DFT results

Compound  Space group  Case  Theory  Remark  Result
aqueous Si–N bond cleavage in Si(NH2)(OH)2-N(SiH3)2 (Si3N4 cluster model) by H2O with the assistance of NH3  -  3 further explicit waters, etchant at 1 mol/L, associative path  LC-ωPBE-D3(BJ)/SMD//B3LYP-D4  this method missed its lab check  ΔG(separated reactants → reactant complex) at 25 °C 10.8 kJ mol⁻¹; ΔG_TS1 referenced to the separate reactants (Si–O bond making and H transfer, T = 25 °C) 53.4 kJ mol⁻¹; G(first intermediate, adduct) − G(separated reactants) at 25 °C 49.3 kJ mol⁻¹; free energy of the hydrogen-transfer transition state TS2 with respect to the isolated reactants at 25 °C 61.2 kJ mol⁻¹; G_rel of intermediate 2 (adduct, 25 °C, reference: reactants at infinite separation) 6.6 kJ mol⁻¹; Gibbs energy ΔG at 25 °C of the third intermediate (an adduct) referenced to infinitely separated reactants 59.5 kJ mol⁻¹
4H-carborundum  P6_3mc, hexagonal  cadmium incorporated on the silicon sublattice, 4H polytype, charge +1, spin 3/2, on the hexagonal site of Si, about C3v symmetry, nucleus: Cd with 4 C at 2.17 to 2.18 Å, part of the defect, 2.17 Å from the atom with the most spin  PBEsol on HSE06 geometries  the isotropic part lacks core polarization  ¹¹¹Cd isotropic hyperfine coupling constant 126 MHz; anisotropic ¹¹¹Cd hyperfine coupling constant b (A∥ = a + 2b) 1.25 MHz
Ta(NMe2)5 adsorbed on chlorinated monoclinic HfO2(-111), with 2.3 terminal Cl and 6.9 bridging Cl per nm²  -  coverage 0.76 per nm², intact  r2SCAN+rVV10  -  q_ads (Bader, net) 0.04 e; adsorption-induced change in vacuum level, ΔE_vac -0.33 eV
structurally distorted (100)-oriented cubic TaN with a bare surface  -  surface Ta atom (bonded to 5 N, and to F of the adsorbate; 0.5 Å below the adsorbate-free surface's top heavy atom) beside adsorbed atomic F, coverage 0.65 per nm²  PBEsol ΔSCF on r2SCAN+rVV10 geometries  its lab check passed, but had no case like this; the thin slab distorts; the surface is metastable, as it has a lower form; the slab is probably too thin, so it may be 0.4 eV off  Ta 4f7/2 relative binding energy (substrate line set to zero) 0.21 eV